Computed values

Calculations on LiAlTeSe (space group Pna21) with r2SCAN+rVV10 yield an enthalpy of formation of -1.03 eV/atom.
Calculations on LuBa3LiSi2N6 (space group Cc) with r2SCAN yield an enthalpy of formation of -1.22 eV/atom.
With LDA, we obtain for the (210) surface plane of Sn2Pd2TiSc (space group P-4m2) a specific surface energy of 1.68 J/m^2.
With r2SCAN+rVV10, we obtain for the (010) surface plane of NdSI (space group Pca21) a specific surface energy of 0.36 J/m^2.
Calculations on NH4CdCl3-type HfSrSe3 with r2SCAN+rVV10 yield a calculated density of 6.56 g cm⁻³, an energy above the lowest-energy combination of other phases of 3 meV/atom and a cohesive energy (E_coh) of 5.23 eV/atom.
With r2SCAN, we obtain for Y2TeO6 (space group P321) a self-trapping energy EST of a hole of 0.82 eV and a depth of the in-gap state of the self-trapped hole of 2.12 eV.
Calculations on MoTeO6 (space group P-1) with r2SCAN+U yield an enthalpy of formation of -1.46 eV/atom.
Calculations on Ni19FeO20 (space group C2/c) (gap: HSE06, wavelength: 589, thickness: 500) with r2SCAN+U with independent particles and HSE06's gap, at long wavelengths yield a n(0) (IPA) of 2.24 and an independent-particle birefringence Δn in the long-wavelength limit of 0.003.
With r2SCAN, we obtain for the (121) surface of CaMnO3 (space group Pnma) an ionization energy of 6.36 eV.
With r2SCAN, with faces that a learned potential relaxed and DFT didn't, we obtain for Sr2RuMoO8 (space group I-4) a 5 nm particle formation energy from slabs optimized with a machine learning potential rather than DFT of -2.213 eV/atom.
With r2SCAN, we obtain for the (111) surface of YTaN2 (space group Pnma) a work function of 3.16 eV.
Calculations on PtMn2B2 (space group Cmmm) with r2SCAN yield a calculated density of 10.15 g cm⁻³, an energy above the lowest-energy combination of other phases of 26 meV/atom, a cohesive energy (E_coh) of 5.39 eV/atom and a density of states at the Fermi energy of 0.16 per eV per atom.
Calculations on CuSc15O40Se8 (space group P1) with r2SCAN yield a largest site-resolved magnetic moment of 1.02 μ_B and a net magnetization of 0.03 T.
With r2SCAN, we obtain for VTiCN (space group R3m) an enthalpy of formation of -1.19 eV/atom.
With r2SCAN, we obtain for La3SnC (space group Pnma) an incompressibility of 48 GPa.
With r2SCAN+rVV10, we obtain for Al2LiO2N (space group Cmc21) an incompressibility of 132 GPa.